Calculated properties

HSE predicts that Ba3Be3As2PH3 [R3] has a volume of 17.9 A^3/atom.
r²SCAN predicts that the point defect Sb_{Au} in L10 AuCu (on 1 of 16 sublattice sites) has a substitution energy E_sub of 0.62 eV.
GGA-PBEsol predicts that the point defect Bi_{Sn} in Ta6CoSn2 intermetallic [P31m] (on 1 of 6 sublattice sites) has a substitution energy E_sub of 1.21 eV.
N12 predicts that a (001)-oriented surface of Y6Rh5Ga intermetallic [Immm] (film 21.7 angstroms in thickness) has an electronic density of states near the Fermi level (within about 0.2 eV) of 0.636 states/eV per atom.
HSE06+D3 gives a sheet of Zr3SSe5 [P31m] (1 layer) a calculated bandgap energy of 1.32 eV.
HSE gives La3GdCd12 intermetallic [P-6m2] (remark: doubtful: it includes the strain energy of another functional's geometry) a mixing enthalpy with respect to P63/mmc GdCd3 and P63/mmc LaCd3 of 4.535 meV atom⁻¹.
rev-vdW-DF2 predicts that magnesium silicide (Mg3Si2) [P4/mbm] has an electronic density of states near the Fermi level (within about 0.4 eV) of 0.259 states/eV per atom.
HSE gives the point defect Ge_{Al} (next to 12 Sc) in Sc5Al3 intermetallic [C2/m] (on 1 of 12 sublattice sites) a substitution energy E_sub of -0.62 eV.
r²SCAN predicts that the neutral point defect Ti_{Be} in B2 BeTi (calculated in a cell of 64 atoms) has a mean outward relaxation of the nearest neighbours around the defect of 0.078 Å and a maximum host-atom displacement of 0.078 Å.
r²SCAN gives Ni substituting for Au in V4AuC3 [P63/mmc] (12.5% Ni) an electronic density of states near the Fermi level (within about 0.4 eV) of 0.572 states/eV per atom.
r²SCAN predicts that the neutral point defect V_{P} in Al3N2P [I-4m2] (calculated in a cell of 54 atoms) has a mean outward relaxation of the nearest neighbours around the defect of -0.221 Å and a maximum host-atom displacement of 0.353 Å.
r²SCAN predicts that the point defect Mn_{Cu} (site 1 of 3) in Co3AgCu3 intermetallic [P6_3mc] (Mn doping level: 5.56%) (remark: doubtful: differences from other cells or methods may come from unequal k-meshes, smearings or other settings) has a total magnetic moment per cell of 36.68 Bohr magnetons.
r²SCAN predicts that the (010) surface of Sr2Bi2O2Te3 [C2/m] (8.5 Å film) has an E_vac − E_VBM of 4.41 eV.
r2SCAN+rVV10 predicts that the point defect Pb_{In} in AgInGeS4 [I-4] (on 1 of 5 sublattice sites) has a calculated largest energy gap near the Fermi level of 1.071 eV and a calculated gap between the highest occupied and lowest unoccupied levels of 0.102 eV.
GGA-PBEsol gives the neutral point defect V_{Mg} (site 1 of 3) in magnesium cadmium zinc oxide (Mg3CdZn4O8) [P3m1] (48-atom cell, μi = μi(pure element)) an E_f of 8.08 eV.
HISS predicts that TaTe2Br2 [C2/m] has an electronic density of states near the Fermi level (within about 0.2 eV) of 0.257 states/eV per atom.
GGA-PBEsol gives Ag2La4HgSn [Pmmm] an electronic density of states near the Fermi level (within about 0.4 eV) of 0.952 states/eV per atom.
HSE gives the neutral point defect Mo_{Nb} (site 2 of 3) in niobium molybdenum nitride (Nb2MoN3) [P-6m2] (calculated in a cell of 48 atoms) an electronic density of states near the Fermi level (within about 0.4 eV) of 0.365 states/eV per atom.
MACE-MPA-0 (machine-learned potential) gives FeCuPd8Pt intermetallic [Cm] a bulk elastic modulus of 167 GPa.
GGA-PBEsol gives the point defect Cr_{Nb} in niobium diarsenide (NbAs2) [C2/m] (Cr doping level: 10%) a calculated gap between the highest occupied and lowest unoccupied levels of 0.000 eV.
r2SCAN+D3(BJ) gives a (11-20)-oriented surface of In4AlP4Sb [Cm] (film 4.2 angstroms in thickness) an E_vac − E_VBM of 5.61 eV.
DFT-LDA gives the (001) surface of AuAg6Zn2 [C2/m] (9.5 Å film) a work function Φ of 4.59 eV.
HSE gives a (100)-oriented surface of gadolinium oxychloride (GdOCl) [P4/nmm] (film 7.8 angstroms in thickness) a max. atomic spin moment ms of 6.849 Bohr magnetons.
GGA-PBEsol gives Li2Ba2PSb [P-6m2] an elastic modulus C13 of 22.60 GPa, an elastic modulus C33 of 53.92 GPa, an elastic modulus C44 of 29.63 GPa, a Poisson's ratio νH in the Hill approximation of 0.208, a longitudinal sound velocity vl (polycrystalline) of 4.076 km s⁻¹ and a transverse acoustic velocity vT in polycrystalline form of 2.475 km s⁻¹.
HSE12s predicts that lithium manganese oxide (Li14Mn2O9) [P-3] has a max. atomic spin moment ms of 4.152 Bohr magnetons.
DFT-LDA predicts that MgYPd5AsP [P4mm] has an electronic density of states near the Fermi level (within about 0.4 eV) of 0.309 states/eV per atom.
GAM gives the point defect Ag_{Ni} in Ni3In intermetallic [P6_3/mmc] (Ag doping level: 16.7%) a max. atomic spin moment ms of 0.000 Bohr magnetons.
MS-PBEl gives an ultrathin sheet of Hf2SSe3 [P2/m] (layer count 1) (remark: doubtful: it includes the strain energy of another functional's geometry) a ΔEf of -1.41 eV per atom.
r²SCAN predicts that SrCa2LaNi8 intermetallic [R3m] has a ΔEf of -0.11 eV per atom.
HISS predicts that a (100)-oriented surface of dicobalt nitride (Co2N) [Pnnm] (film 8.4 angstroms in thickness) (remark: doubtful: it includes the strain energy of another functional's geometry) has a surface energy σ of 2.18 J/m2.
LC-ωPBE gives the point defect Br_{F} (site 3 of 3) in magnesium silver fluoride (Mg2AgF5) [Cmcm] (on 1 of 30 sublattice sites) a calculated largest energy gap near the Fermi level of 9.498 eV and a calculated gap between the highest occupied and lowest unoccupied levels of 9.498 eV.
r2SCAN+D3(BJ) gives the point defect Cl_{S} (site 1 of 3) in palladium niobium sulfide (PdNb2S6) [C2/m] (on 1 of 18 sublattice sites) a cell length a of 11.86 Å, a b of 3.288 Å, a c of 9.908 Å, a doped-site bond distance d_avg, averaged over the 3 nearest neighbours of 2.546 Å and a relative variation of the volume per atom of 0.636 %.